α-quartz silicon dioxide, O-site C adjacent to Si-site Mg, charge -1, spin 1/2, about C1 symmetry, nucleus: O with 2 Si at 1.61 to 1.63 Å, 2.88 Å from the atom with the most spin
functional: DD-PBE0 on HSE06 geometries
¹⁷O isotropic hyperfine coupling constant: -4.08 MHz
¹⁷O dipolar hyperfine coupling T (A∥ = a_iso + 2T): -1.89 MHz
quadrupolar coupling constant χ of oxygen-17: -4.37 MHz
Voronoi spin population of the atom: 0.010 electrons

ferroelectric LiNbO3 (space group R3c), W on Nb's site
functional: DD-RSH-CAM
remark: spin-orbit coupling matters here, and is left out; less sure for a partly filled d or f shell; a charge may not be stable
charge-state transition level (+1/0) referenced to the VBM: 4.91 eV
charge-state transition level (+1/0) under the CBM: 1.39 eV
charge-state transition level (0/-1) referenced to the VBM: 5.10 eV
charge-state transition level (0/-1) under the CBM: 1.19 eV

clean Mo(110), reaction MoCp2H2 → C10H11Mo* + H* (by C-H scission; MoCp2H2 = bis(cyclopentadienyl)dihydridomolybdenum) at a full inhibitor layer of butanethiol (bound by BuSH → C4H9S* + ½ H2; 5.9 per nm²), less one molecule per cell,, 1.54 nm² supercell, gas pressure 10 Pa
functional: transition-state theory on optB88-vdW//r2SCAN+rVV10
remark: not checked against measurements; from a constrained structure, not a true saddle; the inhibitors move aside, over an unknown barrier; the top may be a constrained point on the way into the layer; with estimated vibrations
Arrhenius activation energy of the surface reaction starting from the adsorbed state at 250 °C: 1.26 eV
log10(k/s⁻¹) from the adsorbed state at 250 °C: -0.1
log10 of the backward rate constant (s⁻¹) at 250 °C: 10.4
log10 of the reaction probability at 250 °C: -11.3

the reaction ScCpCl* → ScCl* + (Cp)* on Al/Sc-terminated Al3Sc(111)
functional: harmonic transition-state theory on r2SCAN+rVV10//rev-vdW-DF2
remark: the same calculation in rev-vdW-DF2 missed its lab check on barriers; DFT didn't follow the whole path
log10 k_fwd (s⁻¹) at 200 °C: -7.7
log10 k_fwd (s⁻¹) at 300 °C: -4.1
log10 k_fwd (s⁻¹) at 400 °C: -1.6
log10 of the reverse reaction rate per site in s⁻¹ at unit coverages and 300 °C: 5.5

silicon carbide (space group P63mc), two-layer Shockley-type stacking fault with the Zhdanov sequence (6,2) on (0001), 4H structure, Zhdanov numbers read going to the Si-terminated face, +2% in-plane biaxial strain (tension positive), distance between periodic fault images 50 Å
functional: r2SCAN meta-GGA
remark: not checked against measurements
computed bandgap narrowing: 0.664 eV
VBM shift relative to the perfect crystal: 0.014 eV
conduction band offset relative to the perfect crystal (positive upward): -0.649 eV

slab of Si(110) whose top-layer atoms are each capped with one F, etch step (*Si)(*SiF)2SiF + HF(g) → (*SiF)2SiF2 + *SiH (HF breaking the Si-Si back bond), cell area 1.25 nm²
functional: transition-state theory on RPBE//r2SCAN+rVV10
remark: r2SCAN+rVV10 missed its lab check on barriers
base-10 logarithm of the reaction rate in s⁻¹ per unoccupied site, starting from the gaseous reactant at 1 Torr and 25 °C: -28.0
base-10 logarithm of the reaction rate in s⁻¹ per unoccupied site, starting from the gaseous reactant at 1 Torr and 250 °C: -14.6
base-10 logarithm of the reaction rate in s⁻¹ per unoccupied site, starting from the gaseous reactant at 1 Torr and 600 °C: -7.4

clean Cu(111), H2O adsorbed on a full inhibitor layer of 3-hexyne (bound by hexyne → C6H9* + ½ H2; 2.7 per nm²), 1.48 nm² supercell, gas pressure 10 Pa
functional: transition-state theory on r2SCAN+rVV10
remark: this method missed its lab check on layers' densities and losses
log10 of the equilibrium site occupancy (fraction of sites) by the intact molecule at 250 °C, neglecting reactions: -6.9

HF adsorbed on Al-terminated θ-CuAl2(001)
functional: detailed balance with unit sticking on rev-vdW-DF2
remark: this method missed its lab check on binding energies; some starts fell apart, so it may be short-lived
log10 k_des(200 °C) in s⁻¹: 12.2
log10 k_des(300 °C) in s⁻¹: 12.5
log10 k_des(400 °C) in s⁻¹: 12.7

rhodium metal (space group Fm-3m), surface step with line direction [010] on the (100) plane, no reconstruction, monolayer-high, from the (301) vicinal surface with 5.7 Å wide terraces
functional: RPBE on rescaled PBEsol geometries
remark: the same calculation in r2SCAN+rVV10 missed its lab check
step formation energy E_step per unit cell along the step: 359 meV
formation energy per unit length of step edge: 93.2 meV/Å

electron-impact fragmentation of YCl3 gas into the cation YCl2⁺ and the atomic anion Cl⁻
functional: r2SCAN-D4//ωB97X-D3(BJ)
remark: not checked against measurements
0 K thermochemical limit for the reaction: 8.27 eV

am-InGaZnO4, In atom (bonded to 5 O and 1 H; to 6 O without the defect; 2.03 Å from the defect) at an O vacancy holding one H (charge -1; as H on metal; the missing O was bonded to 2 In and 2 Zn; nearest metals Zn at 1.6 Å, Zn at 2.2 Å, In at 2.3 Å, In at 2.6 Å and Zn at 3.1 Å)
functional: r2SCAN meta-GGA
remark: not checked against measurements; a learned potential made the glass; it may ionize in a larger cell; metals trap two of the electrons, and in HSE06 such forms are almost never as stable as charge +1; includes a lasting rearrangement of the glass; without the cell's charged background, about 0.2 eV higher per unit of positive charge; with the core hole its sign may differ
In 1s binding energy shift without final-state effects, relative to the In average in the defect-free film: 0.08 eV
initial-state In 1s core-level binding energy shift relative to the same atom in the defect-free structure: 0.07 eV

HfO2(-111) (monoclinic, hydroxylated, 2.3 terminal OH nm⁻² + 2.3 bridging OH nm⁻²), surface Hf atom (bonded to 6 O, and to F of the adsorbate; 1.6 Å below the adsorbate-free surface's top heavy atom; one of 2 alike) beside intact adsorbed ClF3, surface concentration Γ = 0.76 nm⁻²
functional: PBEsol ΔSCF on r2SCAN+rVV10 geometries
remark: its lab check passed, but had no case like this; partly dissociated, with a bond stretched by over 18%; at best metastable, as a reacted form is lower; less sure for a transition metal in a compound
Hf 4f7/2 chemical shift referenced to the substrate's own Hf 4f7/2 line: 0.23 eV

TiN (100) surface, bare before adsorption, with 8.4 × 10¹⁴ O atoms/cm² adsorbed, reaction O(g) → O(surface), 0.71 nm² supercell
functional: rev-vdW-DF2//r2SCAN+rVV10
remark: not checked against measurements; a rebuilt layer, which a real surface needn't reach; the slab may be too thin
mean ΔE_rxn from zero up to this coverage: -6.22 eV

metal-ferroelectric-metal stack of (001)-oriented Pca2_1 HfO2 and Si-terminated MoSi2(001) at zero bias, 8 cation planes thick, tetragonal MoSi2 strained to fit the film, abrupt single-domain model, polarization counted from cubic fluorite
functional: PBEsol on r2SCAN+rVV10 geometries
remark: the same calculation in HSE06 missed its lab check
electron Schottky barrier height with polarization pointing away from the interface: 1.65 eV
electron Schottky barrier height with polarization pointing toward the interface: 2.28 eV
E_F − E_V at the interface that the polarisation points away from: 2.80 eV
hole injection barrier at the electrode to which the polarization points: 2.17 eV

gaseous NbOF3, name: trifluorooxoniobium
functional: binary-encounter-Bethe (BEB) theory on Hartree-Fock orbitals with an ωB97M-V threshold
remark: not checked against measurements; Hartree-Fock's electronic state may differ from DFT's
total electron impact ionisation cross-section at 200 eV: 6.83 Å²
total electron impact ionisation cross-section at 500 eV: 4.54 Å²
total electron impact ionisation cross-section at 1000 eV: 2.90 Å²

substitutional B on one Si site 4.5 Å below the Si-terminated CoSi2(111) surface
functional: RPBE on rescaled rev-vdW-DF2 geometries
remark: the same calculation in rev-vdW-DF2 missed its lab check on pure metals; the thin clean slab is slightly more stable with its upper planes slid; a whole plane shifted sideways, so it may depend on the slab's size
ΔE_sub (B from BH3(g) − 3/2 H2(g), Si to Si(s)): 0.57 eV

gas-phase ligand-exchange reaction NbBr5 + Al(CH3)3 → Nb(CH3)Br4 + Al(CH3)2Br
functional: PW6B95-D3(BJ)//ωB97X-D3(BJ)
remark: not checked against measurements
heat of reaction ΔH at 298 K: -43.5 kJ mol⁻¹

a-InGaZnO (In:Ga:Zn = 1:2:1), O atom (bonded to 2 Ga and 1 Zn at 1.82 to 1.97 Å), no defects, quench #4
functional: HSE06 on r2SCAN geometries
remark: such values missed their lab check; a learned potential made the glass
¹⁷O quadrupolar coupling constant C_Q: 5.44 MHz

initially bare amorphous Al2O3, after adsorbing 9.9 HCl per nm², reaction HCl(g) → HCl(surface, split or whole), 1.11 nm² cell
functional: (RPA+rSE)@PBEsol//r2SCAN+rVV10
remark: not checked against measurements; a rebuilt layer, which a real surface needn't reach; one patch of a glass that a learned potential made
mean ΔE_rxn from zero up to this coverage: -0.98 eV

bare W(110), MoCl5 adsorbed on a full inhibitor layer of trimethoxy(propyl)silane (bound by Si(nPr)(OMe)3 → SiC5H13O2* + CH2O* + ½ H2; 2.0 per nm²), 1.48 nm² cell
functional: r2SCAN+rVV10
remark: the reference layer relaxed to a lower form
minimum interatomic distance between Mo of the adsorbed molecule and Si of the inhibitor layer: 2.62 angstrom
shortest chlorine–tungsten distance, from the molecule to the surface: 2.38 angstrom
shortest molybdenum–tungsten distance, from the molecule to the surface: 2.58 angstrom
height of the precursor's Mo relative to the undisturbed layer's topmost non-H atom: -4.0 angstrom
total Bader charge of the adsorbed molecule: -1.88 e

zirconium trialuminide (space group I4/mmm), random substitution of zirconium by aluminum, D0_23 structure, 2.9 defects per 100 lattice sites, i.e. 12% of the Zr sublattice, static lattice, orientationally averaged
functional: PBEsol + Kubo-Greenwood
remark: not checked against measurements
residual resistivity ρ_0: 94.3 micro-ohm cm
ρ_res/c (c = defect concentration): 33 μΩ cm per % of sites

beta-silicon nitride, N-site C adjacent to an interstitial H atom, charge -1, spin 1/2, on the N site with 3 Si at a mean 1.74 Å, about Cs symmetry, nucleus: Si with 4 N at 1.70 to 1.73 Å, 3.12 Å from the atom with the most spin
functional: HSE06 hybrid DFT
remark: this charge is never the stable one
Voronoi spin population of the atom: 0.031 electrons
net s-electron spin within the atom's projector augmented-wave sphere: 0.013 electrons
atomic p spin population ρ_p (PAW sphere): 0.016 electrons
d-orbital spin population in the atom's PAW sphere: 0.002 electrons

isolated system of one neutral aluminum atom and one neutral rhenium atom, energetically lowest electronic state obtained
functional: scalar-relativistic r2SCAN
highest occupied molecular orbital (HOMO) energy at r = 0.6 Å: -4.82 eV
highest occupied molecular orbital (HOMO) energy at r = 0.7 Å: -4.62 eV
highest occupied molecular orbital (HOMO) energy at r = 0.8 Å: -4.39 eV
highest occupied molecular orbital (HOMO) energy at r = 0.9 Å: -4.55 eV
highest occupied molecular orbital (HOMO) energy at r = 1 Å: -4.30 eV
highest occupied molecular orbital (HOMO) energy at r = 1.1 Å: -3.62 eV

Ge(001)-(2×1)-H surface with the in-plane lattice strained −3.0% from its unstrained value, reaction H* + H* → H2(g) (recombinative desorption; both atoms leave one Ge atom) with both atoms from the first of two neighbouring top atoms that aren't dimerised (GeH-H and GeH-H), 2.41 nm² supercell
functional: ωB97M-V//r2SCAN+rVV10 with a CCSD(T) cluster correction
remark: not checked against measurements; includes a rearrangement after desorption
E_des of the gaseous product: -0.17 eV